Q: What does DFT-PBEsol give for VCo3 (Pm-3m)?
A: The density of states within about 0.4 eV of the Fermi level is 1.000 states/eV per atom.